Q: What does binary-encounter-Bethe (BEB) theory on Hartree-Fock orbitals with an ωB97M-V threshold give for gaseous SiMeI (name: iodo(methyl)silicon) (remark: not checked against measurements)?
A: The peak total electron-impact ionization cross section is 12.0 Å² and the electron energy at the peak of the ionization cross section is 56 eV.